Simulation summary

Calculations on NiP2Se6 in C2, monoclinic with r2SCAN+rVV10 shifted to the HSE06 gap yield a refractive index n (λ → ∞) of 3.93, an electronic contribution to the dielectric constant of 15.4, a refractive index n (λ = 589 nm) of 2.16, a Δn (long-wavelength limit) of 0.866, a birefringence (λ = 589 nm) of 0.498 and a photon energy at which the direct absorption coefficient reaches 1 μm⁻¹ of 0.94 eV.
Calculations on Al(HPO4)(H2PO4)·4H2O in P21, monoclinic with r2SCAN+rVV10 shifted to the HSE06 gap yield a refractive index n (λ → ∞) of 1.54, an electronic contribution to the dielectric constant of 2.36, a refractive index n (λ = 589 nm) of 1.54, a Δn (long-wavelength limit) of 0.034, a birefringence (λ = 589 nm) of 0.035 and an Abbe no. of 96.
Calculations on LaMoN3 (lanthanum molybdenum nitride) in Ama2, orthorhombic with r2SCAN shifted to the HSE06 gap yield a refractive index n (λ → ∞) of 2.73, an electronic contribution to the dielectric constant of 7.44, a refractive index n (λ = 589 nm) of 3.03, a Δn (long-wavelength limit) of 0.143, a birefringence (λ = 589 nm) of 0.319 and a photon energy at which the direct absorption coefficient reaches 1 μm⁻¹ of 2.02 eV.
With r2SCAN shifted to the HSE06 gap, we obtain for CuTi2O2(PO4)2 in P21/c, monoclinic a refractive index n (λ → ∞) of 1.84, an electronic contribution to the dielectric constant of 3.40, a refractive index n (λ = 589 nm) of 1.88, a Δn (long-wavelength limit) of 0.143, a birefringence (λ = 589 nm) of 0.157 and an Abbe no. of 37.
Calculations on MgGeTeO6 in P-31c, trigonal with r2SCAN shifted to the HSE06 gap yield a refractive index n (λ → ∞) of 1.84, an electronic contribution to the dielectric constant of 3.38, a refractive index n (λ = 589 nm) of 1.86, a Δn (long-wavelength limit) of 0.082, a birefringence (λ = 589 nm) of 0.085 and an Abbe no. of 51.
With r2SCAN+rVV10 shifted to the HSE06 gap, we obtain for KRhTe2 in R-3m a refractive index n (λ → ∞) of 3.52, an electronic contribution to the dielectric constant of 12.4, a refractive index n (λ = 589 nm) of 4.06, a Δn (long-wavelength limit) of 0.825, a birefringence (λ = 589 nm) of 1.765 and a photon energy at which the direct absorption coefficient reaches 1 μm⁻¹ of 1.36 eV.
With r2SCAN+rVV10 shifted to the HSE06 gap, we obtain for AcPaS4 (actinium protactinium sulfide) in P4/mmm, tetragonal a refractive index n (λ → ∞) of 2.82, an electronic contribution to the dielectric constant of 7.96, a refractive index n (λ = 589 nm) of 3.39, a Δn (long-wavelength limit) of 0.109, a birefringence (λ = 589 nm) of 0.329 and a photon energy at which the direct absorption coefficient reaches 1 μm⁻¹ of 2.11 eV.
With r2SCAN+rVV10 shifted to the HSE06 gap, we obtain for BaSrIn2Cl6 (barium strontium indium chloride) in R3, rhombohedral a refractive index n (λ → ∞) of 1.92, an electronic contribution to the dielectric constant of 3.67, a refractive index n (λ = 589 nm) of 1.98, a Δn (long-wavelength limit) of 0.030, a birefringence (λ = 589 nm) of 0.046 and an Abbe no. of 18.
With r2SCAN+rVV10 shifted to the HSE06 gap, we obtain for C33H20 in I-4 a refractive index n (λ → ∞) of 1.85, an electronic contribution to the dielectric constant of 3.43, a refractive index n (λ = 589 nm) of 1.92, a Δn (long-wavelength limit) of 0.044, a birefringence (λ = 589 nm) of 0.050 and an Abbe no. of 16.
With r2SCAN shifted to the HSE06 gap, we obtain for CaIrF6 in Fm-3m a refractive index n (λ → ∞) of 1.48, an electronic contribution to the dielectric constant of 2.18, a refractive index n (λ = 589 nm) of 1.50, a photon energy at which the direct absorption coefficient reaches 1 μm⁻¹ of 5.54 eV, a calculated E_onset − E_g of 3.55 eV and a photon energy at which the direct absorption coefficient reaches 10 μm⁻¹ of 6.02 eV.
With r2SCAN+U shifted to the HSE06 gap, we obtain for CeUO4 (cerium uranium oxide) in R-3m, rhombohedral a refractive index n (λ → ∞) of 2.50, an electronic contribution to the dielectric constant of 6.25, a Δn (long-wavelength limit) of 0.724, a birefringence (λ = 589 nm) of 1.758, a photon energy at which the direct absorption coefficient reaches 1 μm⁻¹ of 1.66 eV and a calculated E_onset − E_g of 0.08 eV.
With r2SCAN+rVV10 shifted to the HSE06 gap, we obtain for C17H14N4OS in P-1 a refractive index n (λ → ∞) of 1.89, an electronic contribution to the dielectric constant of 3.58, a refractive index n (λ = 589 nm) of 1.98, a Δn (long-wavelength limit) of 0.430, a birefringence (λ = 589 nm) of 0.566 and an Abbe no. of 12.
With r2SCAN shifted to the HSE06 gap, we obtain for Sr2MgMoO6 in I4/m a refractive index n (λ → ∞) of 2.16, an electronic contribution to the dielectric constant of 4.67, a refractive index n (λ = 589 nm) of 2.25, a Δn (long-wavelength limit) of 0.003, a birefringence (λ = 589 nm) of 0.003 and an Abbe no. of 16.
Calculations on K4Tb3ErSe8 (potassium terbium erbium selenide) in R-3m, rhombohedral with r2SCAN+rVV10 shifted to the HSE06 gap yield a refractive index n (λ → ∞) of 2.29, an electronic contribution to the dielectric constant of 5.23, a refractive index n (λ = 589 nm) of 2.43, a Δn (long-wavelength limit) of 0.127, a birefringence (λ = 589 nm) of 0.176 and a photon energy at which the direct absorption coefficient reaches 1 μm⁻¹ of 3.46 eV.
Calculations on NaBaScCl6 (sodium barium scandium chloride) in P-31c, trigonal with r2SCAN+rVV10 shifted to the HSE06 gap yield a refractive index n (λ → ∞) of 1.69, an electronic contribution to the dielectric constant of 2.85, a refractive index n (λ = 589 nm) of 1.72, a Δn (long-wavelength limit) of 0.001, a birefringence (λ = 589 nm) of 0.001 and an Abbe no. of 37.
With r2SCAN shifted to the HSE06 gap, we obtain for Na5NiO2S in P4/mmm, tetragonal a refractive index n (λ → ∞) of 1.76, an electronic contribution to the dielectric constant of 3.08, a refractive index n (λ = 589 nm) of 1.82, a Δn (long-wavelength limit) of 0.049, a birefringence (λ = 589 nm) of 0.071 and an Abbe no. of 16.
With r2SCAN shifted to the HSE06 gap, we obtain for PbBiF5 in P1 a refractive index n (λ → ∞) of 1.83, an electronic contribution to the dielectric constant of 3.35, a refractive index n (λ = 589 nm) of 1.86, a Δn (long-wavelength limit) of 0.028, a birefringence (λ = 589 nm) of 0.031 and an Abbe no. of 39.
Calculations on LiBeN (lithium beryllium nitride) in P21/c, monoclinic with r2SCAN shifted to the HSE06 gap yield a refractive index n (λ → ∞) of 1.98, an electronic contribution to the dielectric constant of 3.94, a refractive index n (λ = 589 nm) of 2.03, a Δn (long-wavelength limit) of 0.082, a birefringence (λ = 589 nm) of 0.090 and an Abbe no. of 29.
Calculations on BaMgCdAs2 (barium magnesium cadmium arsenide) in P3m1, trigonal with r2SCAN+rVV10 shifted to the HSE06 gap yield a refractive index n (λ → ∞) of 3.05, an electronic contribution to the dielectric constant of 9.30, a refractive index n (λ = 589 nm) of 3.62, a Δn (long-wavelength limit) of 0.013, a birefringence (λ = 589 nm) of 0.043 and a photon energy at which the direct absorption coefficient reaches 1 μm⁻¹ of 1.40 eV.
With r2SCAN shifted to the HSE06 gap, we obtain for K2Ti(O2)F4·H2O in P21/c, monoclinic a refractive index n (λ → ∞) of 1.55, an electronic contribution to the dielectric constant of 2.40, a refractive index n (λ = 589 nm) of 1.57, a Δn (long-wavelength limit) of 0.088, a birefringence (λ = 589 nm) of 0.102 and an Abbe no. of 41.
With r2SCAN+rVV10 shifted to the HSE06 gap, we obtain for C3H8MgN2O6 in P212121, orthorhombic a refractive index n (λ → ∞) of 1.51, an electronic contribution to the dielectric constant of 2.28, a refractive index n (λ = 589 nm) of 1.52, a Δn (long-wavelength limit) of 0.025, a birefringence (λ = 589 nm) of 0.026 and an Abbe no. of 60.
Calculations on Cs3SbO4 in Pnma, orthorhombic with r2SCAN+rVV10 shifted to the HSE06 gap yield a refractive index n (λ → ∞) of 1.72, an electronic contribution to the dielectric constant of 2.94, a refractive index n (λ = 589 nm) of 1.74, a Δn (long-wavelength limit) of 0.012, a birefringence (λ = 589 nm) of 0.013 and an Abbe no. of 37.
With r2SCAN shifted to the HSE06 gap, we obtain for IrF4 (iridium fluoride) in Fdd2, orthorhombic a refractive index n (λ → ∞) of 2.05, an electronic contribution to the dielectric constant of 4.18, a refractive index n (λ = 589 nm) of 2.50, a Δn (long-wavelength limit) of 0.252, a birefringence (λ = 589 nm) of 0.887 and a photon energy at which the direct absorption coefficient reaches 1 μm⁻¹ of 1.92 eV.
Calculations on W2MoS6 in P3m1 with r2SCAN+rVV10 shifted to the HSE06 gap yield a refractive index n (λ → ∞) of 3.30, an electronic contribution to the dielectric constant of 10.9, a refractive index n (λ = 589 nm) of 4.00, a Δn (long-wavelength limit) of 0.752, a birefringence (λ = 589 nm) of 1.475 and a photon energy at which the direct absorption coefficient reaches 1 μm⁻¹ of 2.13 eV.
Calculations on CsMn(NO2)3 in R3, rhombohedral with r2SCAN+U shifted to the HSE06 gap yield a refractive index n (λ → ∞) of 1.72, an electronic contribution to the dielectric constant of 2.96, a refractive index n (λ = 589 nm) of 1.75, a Δn (long-wavelength limit) of 0.039, a birefringence (λ = 589 nm) of 0.041 and an Abbe no. of 30.
Calculations on CeAg8Se6 (cerium silver selenide) in R-3, rhombohedral with r2SCAN shifted to the HSE06 gap yield a refractive index n (λ → ∞) of 2.98, an electronic contribution to the dielectric constant of 8.89, a refractive index n (λ = 589 nm) of 3.26, a Δn (long-wavelength limit) of 0.163, a birefringence (λ = 589 nm) of 0.607 and a photon energy at which the direct absorption coefficient reaches 1 μm⁻¹ of 1.73 eV.
Calculations on Ba6N3Br2Cl in C2/m, monoclinic with r2SCAN+rVV10 shifted to the HSE06 gap yield a refractive index n (λ → ∞) of 2.19, an electronic contribution to the dielectric constant of 4.81, a refractive index n (λ = 589 nm) of 2.37, a Δn (long-wavelength limit) of 0.015, a birefringence (λ = 589 nm) of 0.004 and a photon energy at which the direct absorption coefficient reaches 1 μm⁻¹ of 2.38 eV.
Calculations on BiFe2InO6 in R3 with r2SCAN+U shifted to the HSE06 gap yield a refractive index n (λ → ∞) of 2.38, an electronic contribution to the dielectric constant of 5.68, a refractive index n (λ = 589 nm) of 2.53, a Δn (long-wavelength limit) of 0.101, a birefringence (λ = 589 nm) of 0.130 and an Abbe no. of 11.
Calculations on Bi2MgTiO6 (bismuth magnesium titanium oxide) in R3, rhombohedral with r2SCAN shifted to the HSE06 gap + SOC yield a refractive index n (λ → ∞) of 2.40, an electronic contribution to the dielectric constant of 5.75, a refractive index n (λ = 589 nm) of 2.51, a Δn (long-wavelength limit) of 0.107, a birefringence (λ = 589 nm) of 0.138 and an Abbe no. of 16.
Calculations on BiHfNbO6 (bismuth hafnium niobium oxide) in P42nm, tetragonal with r2SCAN shifted to the HSE06 gap yield a refractive index n (λ → ∞) of 2.31, an electronic contribution to the dielectric constant of 5.33, a refractive index n (λ = 589 nm) of 2.41, a Δn (long-wavelength limit) of 0.117, a birefringence (λ = 589 nm) of 0.122 and an Abbe no. of 18.
With r2SCAN+rVV10 shifted to the HSE06 gap, we obtain for BaYAuTe3 in Pnma a refractive index n (λ → ∞) of 2.98, an electronic contribution to the dielectric constant of 8.88, a refractive index n (λ = 589 nm) of 3.49, a Δn (long-wavelength limit) of 0.081, a birefringence (λ = 589 nm) of 0.106 and a photon energy at which the direct absorption coefficient reaches 1 μm⁻¹ of 1.82 eV.
Calculations on C16H15NO5 in P21, monoclinic with r2SCAN+rVV10 shifted to the HSE06 gap yield a refractive index n (λ → ∞) of 1.74, an electronic contribution to the dielectric constant of 3.02, a refractive index n (λ = 589 nm) of 1.79, a Δn (long-wavelength limit) of 0.132, a birefringence (λ = 589 nm) of 0.170 and an Abbe no. of 21.